DFT results

1. elemental silicon, substitutional Au paired with an interstitial Cr atom (Au_Si–Crᵢ), charge -1, spin 2, about Cs symmetry, nucleus: Si with 4 Si at 2.31 to 2.36 Å, 4.8 Å from the atom with the most spin, mean of 2 alike: DD-PBE0 on HSE06 geometries (remark: sensitive to the k-mesh; the isotropic part lacks core polarization) ²⁹Si isotropic hf coupling (A_xx + A_yy + A_zz)/3 -9.63 MHz, axial spin-dipolar term b of the ²⁹Si A-tensor (A∥ = a_iso + 2b) -0.33 MHz
2. 4H-carborundum (space group P6₃mc), P replacing C paired with an interstitial O atom (P_C–Oᵢ), 4H polytype, charge 0, spin 1/2, on the quasi-cubic site of C, about C1 symmetry, nucleus: Si with 4 C at 1.88 to 1.90 Å, 2.69 Å from the atom with the most spin: DD-PBE0 on HSE06 geometries (remark: this charge is never the stable one; probably depends on the cell's size; sensitive to the k-mesh; rough, as it's sensitive to the k-mesh; the isotropic part lacks core polarization) ²⁹Si isotropic hf coupling (A_xx + A_yy + A_zz)/3 -28.9 MHz, axial spin-dipolar term b of the ²⁹Si A-tensor (A∥ = a_iso + 2b) -1.42 MHz